Computed values

Calculations on NbTaCo3Ir (R3m) with HSE12 (remark: doubtful: it relaxed to a cell whose proportions differ from the given one's by over 8%) yield a total magnetic moment per atom of 0.80 μB per atom.

With DFT (r2SCAN), we obtain for CaIrNi (Imma) a N(E) within ~0.2 eV of EF of 0.670 states/eV per atom.

Calculations on Mn2AlB2 MAB phase (Cmmm) (+1.2% biaxial strain in the (001) plane) with DFT (r2SCAN) yield a total magnetic moment per atom of 0.20 μB per atom.

Calculations on Co5NiSe8 (F-43m) with mBEEF yield a calculated energy band gap of 0.00 eV.

With SevenNet-0 (machine-learned potential), we obtain for FeIn3 (P42/mnm) (remark: doubtful: it relaxed to a cell whose proportions differ from the given one's by over 8%) a bulk modulus B0 of 58 GPa.

With DFT (PBEsol), we obtain for FeCo4Cu3 (Pmmm) a d_max from Fe to its first coordination shell of 2.500 Å.

With MN12-SX, we obtain for KBaAs (P-62m) (at the lattice parameters of KBaSb) a calculated minimum direct energy gap of 0.847 eV and a directional harmonic mean hole mass ⟨1/mh*⟩⁻¹ of 0.492 m_0.

Calculations on TaCoNi2 (I4/mmm) with MS-B86bl (remark: doubtful: it includes the strain energy of another functional's geometry) yield an energy per atom referenced to the Amm2 structure of 56.82 meV per atom.

Calculations on CuPtAgAl (F-43m) with LAK yield a N(E) within ~0.2 eV of EF of 0.317 states/eV per atom and a mean Fermi speed of 10.99 10⁵ m/s.

Calculations on RuRh2Al3 (P4/mmm) with MACE-MPA-0 (machine-learned potential) (remark: without LO-TO splitting) yield a highest optical phonon frequency at Γ of 352 cm-1.

Calculations on Ti2NbAl5 (I4/mmm) with optB88-vdW (remark: doubtful: it includes the strain energy of another functional's geometry) yield a formation energy per atom of -0.39 eV atom⁻¹.

With r²SCAN+D3(BJ), we obtain for VNi2Te6 (C2/m) an atomic volume of 25.0 Å³ per atom.

With r²SCAN+rVV10, we obtain for Mo2VReTe8 (Imm2) (remark: doubtful: two programs disagree under rev-vdW-DF2) a directional harmonic mean hole mass ⟨1/mh*⟩⁻¹ of 1.840 m_0.

Calculations on BaAu (Pnma) (+1.5% uniaxial strain along [010]) with r²SCAN-L yield a N(E) within ~0.2 eV of EF of 0.650 states/eV per atom.

Calculations on half-Heusler TiNiGe (F-43m) with SevenNet-l3i5 (machine-learned potential) yield a bulk modulus B0 of 170 GPa.

Calculations on Zr3TiNb2Ge4 (Amm2) with PET-MAD-S 1.6 (machine-learned potential) (remark: without LO-TO splitting) yield a highest optical phonon frequency at Γ of 277 cm-1.